First-principles data

formula & symmetry & case & functional & remark & result & observed \\
\hline
R3m InGaZnO₄ with 11.1% of the Ga atoms replaced by Ta (1.4×10²¹ cm⁻³) & - & crystal with Ga and Zn in separate layers, periodic array of neutral dopants, at the undoped r2SCAN lattice, site symmetry m & r2SCAN & not checked against measurements; the cell's shape limits the site symmetry & average bond length around Ta 1.925 Å; min. NN distance of Ta 1.888 Å; maximum nearest-neighbor (NN) distance d_max of Ta 1.991 Å; deviation of the tantalum position from the ideal site 0.00 Å; mean undoped-host bond length at the substitution site 1.932 Å & - \\
NiSi2 & Fm-3m & free-standing 0.43 nm diameter [100] nanowire, 6 atoms per repeat, as Ni2Si4 & RPBE on rescaled r²SCAN geometries & not checked against measurements; partly reconstructed from the ideal cut & per-atom excess energy E_exc vs. bulk (0 K) 1.088 eV per atom; effective surface energy γ_eff at 0 K (excess energy per nominal area) 1.39 J m-2 & - \\
one Ir atom adsorbed on 6% biaxially tensile-strained free-standing pristine monolayer 1H-MoS₂ & - & at the top of the penetration barrier & r²SCAN+rVV10 & - & ΔE_def(sheet) 4.66 eV & - \\
T-phase (P42/nmc) ZrO₂ (101) film with 6 layers of metal ions and vacuum on both sides & - & indexed on a 3.6 × 3.6 × 5.2 Å cell, bare, doped with 1 Al for Zr and 1 interstitial H per 45 Å² cell, dopants in the outermost cation layer & LDA on r²SCAN+rVV10 geometries & not checked against measurements & Al doping energy ΔE with uptake of corundum Al2O3 and H₂O and release of m-ZrO₂ -0.256 eV per Al; change in vacuum-level offset upon doping (face nearer the dopants minus far face) -0.48 eV & - \\
Mo3Al & Pm-3n & Ru on Al's site & LAK + defect scattering theory & not checked against measurements & dρ_0/dc (c → 0) 54.5 μΩ cm per at.% & - \\
gas-phase dissociative ionization e⁻ + Si(OH)2(OEt)2 → Si(OH)2(OEt)⁺ + OEt + 2 e⁻ & - & - & r²SCAN-D4//ωB97X-D3(BJ) & not checked against measurements; a structure keeps a stray imaginary mode & thermochemical reaction threshold ΔE(0 K) 11.42 eV & - \\
Si (Fd-3m) with B on 1.56% of the Si sites (7.7×10²⁰ cm⁻³) & - & periodic array of neutral dopants, at the undoped r2SCAN lattice, no spin-orbit coupling & LAK on r²SCAN geometries & the same calculation in HSE06 missed its lab check & optical effective mass m*_opt (undoped host, rigid bands, same hole concentration) 0.380 m0; unscreened plasmon energy of the undoped host at matched hole density in the rigid-band approximation (RBA) 1.68 eV & - \\
C₂H₄NO₂⁻ binding to [Fe(H₂O)₆]³⁺ in water to give [Fe(C₂H₄NO₂)(H₂O)₄]²⁺ with release of 2 H₂O & - & ligand, in any protonation state: acetohydroxamate & ωB97M-V/SMD//B3LYP-D4 with 12 explicit outer waters & this method missed its lab check; the method's mean absolute error on like measurements is 1.8 log units & decadic logarithm of the complexation constant at 25 °C 11.7; ΔrG° at 25 °C -66.6 kJ/mol & - \\
gas-phase dissociative electron attachment e⁻ + ZrCp(OH) → ZrCp + OH⁻ & - & - & r²SCAN-D4//ωB97X-D3(BJ) & not checked against measurements; a ground state's spin is unsure & thermochemical reaction threshold ΔE(0 K) 3.90 eV & - \\
ZB indium phosphide & - & Si substitutional on P (SiP) & r²SCAN+rVV10 with HSE06 band edges & this method missed its lab check & ε(0/-1) − Ev 0.19 eV; Ec − ε(0/-1) 1.22 eV & InP (F-43m): defect level above the valence band 0.03 eV (for Si, acceptor), defect level above the valence band 31 meV, or 0.031 eV (for Si, acceptor, approximate, deduced from luminescence) \\
amorphous multicomponent oxide with In, Ga and Zn cations in a mole ratio of 1:1:2 & - & O atom (bonded to 1 In, 1 Ga and 2 Zn; 3.91 Å from the defect) at an O vacancy holding two H (charge +2; as one H on metal and a hydroxyl; the missing O was bonded to 1 In and 3 Zn; nearest metals Zn at 2.0 Å, Zn at 2.0 Å, In at 2.1 Å, Zn at 2.4 Å and Zn at 3.6 Å) & r2SCAN & such values missed their lab check; a learned potential made the glass & ¹⁷O quadrupolar coupling constant C_Q 4.19 MHz; asymmetry ηQ of the quadrupole coupling tensor 0.58 & - \\
Rh & Fm-3m & cleavage through a sheet of Be on Rh sites in the (111) plane, 4.0 Be per nm² or 1 per 4 primitive cells of the plane, neutral cell, cut between atomic planes 2.19 Å apart & r²SCAN+rVV10 on r²SCAN geometries & not checked against measurements & change in work of separation per Be solute atom vs. the undoped crystal, without surface relaxation -0.04 eV; ideal cleavage strength (rigid separation, estimated at the opening where the r2SCAN stress peaks) 36.5 GPa; relative change in maximum cleavage stress with respect to the pristine crystal, estimated at the separation where the r²SCAN traction peaks -1.5 % & - \\